First-principles data

AM05 predicts that W substituting for Sc in B2 ScAl [Pm-3m] (1 in 16) has a density of states within about 0.4 eV of the Fermi energy of 0.667 states/eV per atom.
PBEsol predicts that orthorhombic CaBi2 [Cmcm, orthorhombic] (remark: doubtful) has a density of states within about 0.2 eV of the Fermi energy of 0.396 states/eV per atom.